Formula, System, Functional, Remark, Minimum Mo–Mo bond length [Å], Length of the longest molybdenum–molybdenum bond [Å], Surface–adsorbate Mo–Ti bond length [Å]
bare Mo(110), "surface Mo atom (bonded to 10 Mo, and to Ti of the adsorbate; level with the adsorbate-free surface's top heavy atom; one of 2 alike) beside the adsorbed product of the step Ti(NMe2)3* → Ti(NMe2)2* + NMe2* (earlier: Ti(NMe2)4 dissociates at its bond to NMe2), coverage 0.89 per nm²", r2SCAN+rVV10, the product may have lower forms, 2.67, 3.18, 2.65